{"compound": "K₃AgAu₂Cl₉", "space_group": "P3̄m1", "method": "r²SCAN+rVV10", "Vzz(Au) [×10²¹ V/m²]": 0.87, "Au-site field-gradient asymmetry parameter": 0.00, "absolute value of the nuclear quadrupole coupling constant of gold [MHz]": 11.6, "Au NQR frequency ν_NQR (highest line) [MHz]": 5.78}
{"compound": "IrPt₃", "space_group": "P4/nmm", "method": "r2SCAN meta-GGA", "Vzz(Ir) [×10²¹ V/m²]": -2.76, "Ir-site field-gradient asymmetry parameter": 0.00, "absolute value of the nuclear quadrupole coupling constant of iridium [MHz]": 54.4, "Ir NQR frequency ν_NQR (highest line) [MHz]": 27.2}
{"compound": "Zr₃NiIrPdAl₃", "space_group": "P6̄", "method": "r2SCAN meta-GGA", "Vzz(Ir) [×10²¹ V/m²]": 48.6, "Ir-site field-gradient asymmetry parameter": 0.00, "absolute value of the nuclear quadrupole coupling constant of iridium [MHz]": 959, "Ir NQR frequency ν_NQR (highest line) [MHz]": 480}
{"compound": "CaIrZnSn", "space_group": "Cmc21", "method": "r2SCAN meta-GGA", "Vzz(Ir) [×10²¹ V/m²]": 15.0, "Ir-site field-gradient asymmetry parameter": 0.21}